Computed values

reaction RhCl(CO)2* + Al* → Rh(CO)2* + AlCl* on Rh(211) precovered with 5.6 Al per nm², surface cell area 1.07 nm² by rev-vdW-DF2 -> Rh–Cl distance in the transition state, breaking bond 2.62 Å, d_TS(Cl-Al), forming bond 2.93 Å, magnitude of the imaginary vibrational wavenumber at the saddle point, slab kept rigid 26 1/cm, net adsorbate charge at the transition state from Bader analysis -0.38 e, ZPE correction to the forward barrier -0.03 eV